DFT results

formula & symmetry & theory & remark & result \\
\hline
chrome carbide (001)/strontium stannate (001) contact, coincidence cell 2 & - & r²SCAN+rVV10 with HSE06 band edges & this method failed a lab check: a barrier's change between two metals on one substrate & n-type SBH 0.00280 eV; p-type SBH 3.57 eV \\
Pm-3m FeNi3(110) on F-43m BeS(110) & - & r²SCAN+rVV10 & - & closest atomic contact across the interface 2.18 Å; interface dipole Δ -0.235 eV \\
potassium hexafluorosilicate (111) on a magnesium chloride (0001) substrate & - & r²SCAN+rVV10 & - & ideal work of separation 0.175 J m⁻²; closest atomic contact across the interface 3.21 Å; interface dipole Δ -0.141 eV \\
Pnma Ca2Si(011) on Fm-3m Rb2Te(110) & - & r²SCAN+rVV10 & - & ideal work of separation 0.593 J m⁻²; closest atomic contact across the interface 3.00 Å; interface dipole Δ 0.359 eV \\
titanium (10$\bar{1}$0) on a La$_2$Pd$_2$O$_5$ (110) substrate & - & r²SCAN+rVV10 & - & closest atomic contact across the interface 1.89 Å; interface dipole Δ 0.799 eV \\
Li$_4$TeO$_5$(001) & I4/m & r²SCAN & - & VBM depth below vacuum (semi-local functional) 6.29 eV; depth of the conduction band minimum below the vacuum level in semilocal DFT 2.81 eV \\
Sc$_2$B$_2$O & R$\bar{3}$m & r²SCAN & - & V/N 10.4 Å³ per atom \\
BeCsP & P6$_3$/mmc & HSE06 & - & calculated minimum direct band gap 1.43 eV; calculated band gap including spin-orbit coupling 1.10 eV \\
titanium dioxide (101) [I4$_1$/amd] on a potassium trisulfide (100) substrate & - & r²SCAN+rVV10 & - & ideal work of separation 0.619 J m⁻²; closest atomic contact across the interface 2.45 Å; interface dipole Δ -0.120 eV \\
beryllium fluoride (10$\bar{1}$1) on an aluminum arsenide (110) substrate & - & r²SCAN+rVV10 & - & ideal work of separation 0.644 J m⁻²; closest atomic contact across the interface 1.81 Å; interface dipole Δ 0.740 eV \\
Ti$_8$Se$_3$ (20$\bar{1}$) on a hexagonal niobium nitride (10$\bar{1}$0) substrate & - & r²SCAN+rVV10 & - & ideal work of separation 4.15 J m⁻²; closest atomic contact across the interface 1.88 Å; contact potential difference -1.85 eV \\
molybdenum monoboride (001)/tin(IV) fluoride (001) contact, coincidence cell 2 & - & r²SCAN+rVV10 with HSE06 band edges & this method failed a lab check: a barrier's change between two metals on one substrate & n-type SBH 0.0772 eV; p-type SBH 5.47 eV \\
Pt(001) on BaO-ended BaZrO3(001) (cubic perovskite structure) & - & r²SCAN+rVV10 & this method failed a lab check: a work of adhesion's change between two substrates & ideal work of separation 1.35 J m⁻²; work of adhesion (lesser of the work of separation and twice the metal surface energy) 1.35 J m⁻²; wetting angle θ 117 deg \\
In$_x$Ga$_{1-x}$N (x = 0.125)/In$_x$Ga$_{1-x}$N (x = 0.25) heterojunction, (10$\bar{1}$0) orientation, at the in-plane lattice constant of GaN & - & HSE06 + SOC & this method failed a lab check: barrier for holes & valence band offset of the first layer with respect to the second layer -0.0509 eV \\
monolayer SnSe on TiN(100) & - & r²SCAN+rVV10 with HSE06 band edges & the sheet didn't stay whole; this method failed a lab check: a barrier's change between two contacts, against spectra & n-type SBH 0.0389 eV; p-type SBH 1.51 eV \\
distrontium silicide (001) on a trigonal silica (10$\bar{1}$0) substrate & - & r²SCAN+rVV10 & - & closest atomic contact across the interface 2.28 Å \\
Ga$_5$Mn$_2$(110) & P4/mbm & r²SCAN & - & work function Φ 4.41 eV \\
Fm-3m CaF2(111) on P4bm Ba2TiSi2O8(100) & - & r²SCAN+rVV10 with HSE06 band edges & - & valence band offset of the film with respect to the substrate -1.93 eV; conduction band offset of the film with respect to the substrate 1.70 eV \\
tin dioxide (101) on a trigonal germanium dioxide (10$\bar{1}$0) substrate & - & r²SCAN+rVV10 & - & closest atomic contact across the interface 1.76 Å \\
P63/mmc ZrNi3(0001) on P-3m1 La2O3(0001) & - & r²SCAN+rVV10 & this method failed a lab check: work of separation & ideal work of separation 1.64 J m⁻² \\
lead telluride (100)/barium hydride bromide (001) heterojunction & - & r²SCAN+rVV10 with HSE06 band edges & - & valence band offset of the film with respect to the substrate 1.78 eV; conduction band offset of the film with respect to the substrate -1.91 eV \\
BeTi$_3$Hf$_3$Ge$_2$ & P$\bar{6}$2m & r²SCAN & - & calculated density 8.93 g/cc; energy relative to competing phases -2 meV/atom; atomization energy per atom 5.51 eV atom⁻¹; DOS at the Fermi level 0.81 per eV per atom \\
Fm-3m CaF2(111) on C2/m Sc2Si2O7(110) & - & r²SCAN+rVV10 with HSE06 band edges & - & valence band offset of the film with respect to the substrate -1.92 eV; conduction band offset of the film with respect to the substrate 1.18 eV \\
ceria (111)/gallium phosphide (111)A heterojunction, coincidence cell 3 & - & r²SCAN+rVV10 with HSE06 band edges & - & valence band offset of the film with respect to the substrate -2.43 eV; conduction band offset of the film with respect to the substrate -1.16 eV \\